DFT results

HSE06, with r2SCAN's spin-orbit correction gives ZrBi$_{2}$O$_{4}$F$_{2}$ in I4/mmm, No. 139 (wavelength: 248, thickness: 2000, diameter: 80, bias: 5, gap: HSE06, bands: semilocal) a calculated bandgap of the photodiode absorber of 3.71 eV.
HSE06, with a shift set by hand gives TiSi$_{39}$C$_{40}$ in Pm, No. 6 (wavelength: 355, thickness: 2000, diameter: 80, bias: 5, gap: HSE06, bands: semilocal, shift: 0.33) (remark: with an input set by hand) a calculated bandgap of the photodiode absorber of 2.68 eV.
HSE06, with r2SCAN's spin-orbit correction predicts that Al$_{2}$BiSe$_{4}$ in P4/nnc, No. 126 has a calculated bandgap of the photodiode absorber of 2.13 eV.
HSE06, with r2SCAN's spin-orbit correction predicts that Zn$_{2}$LiKAs$_{2}$ in P$\bar{3}$m1, No. 164 (wavelength: 630, thickness: 600, diameter: 10, bias: 0.5, gap: HSE06, bands: semilocal) has a calculated bandgap of the photodiode absorber of 1.10 eV.
HSE06, with r2SCAN's spin-orbit correction predicts that Mg$_{5}$Te$_{4}$Se in P3m1, No. 156 has a calculated bandgap of the photodiode absorber of 2.45 eV.
HSE06, with r2SCAN's spin-orbit correction predicts that ZnSn2O5 in Cmcm has a calculated bandgap of the photodiode absorber of 2.82 eV.
HSE06, with r2SCAN's spin-orbit correction predicts that Zn$_{7}$HgTe$_{8}$ in F$\bar{4}$3m, No. 216 (wavelength: 670, thickness: 2500, diameter: 30, bias: 5, gap: HSE06, bands: semilocal) has a calculated bandgap of the photodiode absorber of 1.48 eV.
HSE06, without spin-orbit coupling gives Tm2O3 in Ia-3 (wavelength: 213, thickness: 1200, diameter: 40, bias: 3, gap: HSE06, bands: semilocal) (remark: 4f levels left out) a calculated bandgap of the photodiode absorber of 5.63 eV.
HSE06, with a shift set by hand gives AlN in Pbam (wavelength: 193, thickness: 2000, diameter: 80, bias: 5, gap: HSE06, bands: semilocal, hole mobility: 30, shift: 0.49) (remark: with an input set by hand) a calculated bandgap of the photodiode absorber of 5.95 eV.
HSE06, with r2SCAN's spin-orbit correction gives Bi2SnS4 in R-3m (wavelength: 940, thickness: 800, diameter: 10, bias: 2.8, gap: HSE06, bands: hse06) a calculated bandgap of the photodiode absorber of 0.68 eV.
HSE06, with r2SCAN's spin-orbit correction gives TlGaAl2As4 in I-4 (wavelength: 630, thickness: 600, diameter: 10, bias: 0.5, gap: HSE06, bands: semilocal) a calculated bandgap of the photodiode absorber of 1.29 eV.
HSE06, with r2SCAN's spin-orbit correction gives Al$_{2}$GaN$_{3}$ in Pnnm, No. 58 (wavelength: 193, thickness: 2000, diameter: 80, bias: 5, gap: HSE06, bands: semilocal) a calculated bandgap of the photodiode absorber of 4.65 eV.